- hafnium oxide (HfO2) [#29], Ti dopant on a Hf site adjacent to a vacant O site, charge -2, spin 1, on the O site with 4 Hf at a mean 2.18 Å, about C1 symmetry, nucleus: Hf with 7 O at 2.05 to 2.23 Å, 3.5 Å from the atom with the most spin: DD-PBE0 on HSE06 geometries (remark: hardly checked against measurements for such a metal; the electron may be partly the host's own; the isotropic part lacks core polarization) isotropic component of the ¹⁷⁷Hf hyperfine tensor 5.24 MHz, ¹⁷⁷Hf anisotropic hyperfine parameter b (A∥ = a + 2b) -0.16 MHz